When WMoP2Sb2 [Cm] is calculated with PET-MAD-S 1.6 (machine-learned potential), the formation energy is -0.1 eV/atom. We ran DFT-LDA on MgY2S3 [P-3m1] (remark: doubtful: it includes the strain energy of another functional's geometry) and found that its formation energy is -2.0 eV/atom. When TiNb₂Si₆ [C222] is calculated with r²SCAN+SOC, the formation energy is -0.5 eV/atom. When WMo2Cr [P4/mmm] is calculated with r²SCAN+rVV10, the formation energy is 0.1 eV/atom. When a sheet of CuAs2Se [P3m1] (1 layer) is calculated with rVV10, the formation energy is 0.1 eV/atom. When Ru₄SiGe [Pmn2₁] is calculated with PET-OMat-S (machine-learned potential), the formation energy is -0.2 eV/atom. When TiPd [P4/mmm] is calculated with MACE-MPA-0 (machine-learned potential), the formation energy is -0.5 eV/atom. When Sc₃CAs [Cmcm] is calculated with HSE06 hybrid DFT (remark: doubtful: it includes the strain energy of another functional's geometry), the formation energy is -1.0 eV/atom. When W2Al5 [P4/mbm] is calculated with PET-OMat-S (machine-learned potential), the formation energy is -0.1 eV/atom. We ran TM on Zr₆Sn₂Ge [P6̄2m] and found that its formation energy is -0.7 eV/atom. We ran PET-OMAD-S (machine-learned potential) on Cu₃AgHg₂Sn₂S₄Se₄ [P1] and found that its formation energy is -0.3 eV/atom. In the lab, CaO2 (I4/mmm) shows a formation enthalpy of -661 kJ/mol, or -2.28 eV/atom (298 K). We ran r2SCAN meta-GGA on calcium dioxide [C2/c] and found that its formation energy is -2.2 eV/atom. In experiments on Na2O2 (P-62m), the formation enthalpy is -119.2 kcal/mol (298 K). When NaO [Cmce] is calculated with MACE-MPA-0 (machine-learned potential), the formation energy is -1.2 eV/atom. When MgHgZn2Se2S2 [Cm] is calculated with PBEsol+D3(BJ) (remark: doubtful: it includes the strain energy of another functional's geometry), the formation energy is -0.7 eV/atom. We ran r2SCAN meta-GGA on Mn₃FeB₃C [Pm] and found that its formation energy is -0.2 eV/atom. We ran PET-OMat-S (machine-learned potential) on TaV₄Si [Cmmm] and found that its formation energy is -0.2 eV/atom. We ran GGA-PBEsol on K₂SeSO₈ [P1] and found that its formation energy is -1.3 eV/atom. We ran vdW-DF2 on HfZrO [P3m1] (remark: doubtful: it includes the strain energy of another functional's geometry) and found that its formation energy is -1.8 eV/atom. When Tl2Cu2GeTe4 [Fmm2] is calculated with HSE06 hybrid DFT, the formation energy is -0.2 eV/atom. In experiments on AgSbS2 (phase not stated), the formation enthalpy is -103 kJ/mol (298 K, EMF). When silver antimony disulfide [P2/c] is calculated with PET-OMAD-S (machine-learned potential), the formation energy is -0.2 eV/atom. When La₂Pd₂Sn [P4/mbm] is calculated with HSE06 hybrid DFT (remark: doubtful: it includes the strain energy of another functional's geometry), the formation energy is -1.1 eV/atom. When Al₅N₃As₂ [C2] is calculated with r2SCAN meta-GGA, the formation energy is -1.0 eV/atom. When Ag6Cu3Al5Sn [Fmm2] is calculated with rVV10, the formation energy is 0.1 eV/atom. When Pd₁₃Te₃ [Fd3̄m] is calculated with optB88-vdW (remark: doubtful: it includes the strain energy of another functional's geometry), the formation energy is -0.2 eV/atom.